First-principles data

formula & space group & case & theory & lattice constant a [Å] & lattice constant c [Å] & density [g/cm³] & mean distance to the nearest neighbour [Å] & shortest distance from Sb to its first shell of neighbours [Å] & longest distance from Sb to its first shell of neighbours [Å] \\
\hline
InAu₂Sb & R3̄m & uniaxial [11̄00] strain of +0.8% & r²SCAN & 4.203 & 18.07 & 11.44 & 2.846 & 2.851 & 2.854 \\